tin sesquioxide [Pca2$_{1}$] was studied in r2SCAN+rVV10, where its density equals 6.42 g/cm³, its energy above competing phases equals 40 meV/atom and its cohesive energy equals 4.81 eV/atom. Within r2SCAN+rVV10, an arsenic(III) sulfide(11$\bar{2}$0) slab [P6$_{3}$cm] is found to have a surface energy of 0.30 J/m2.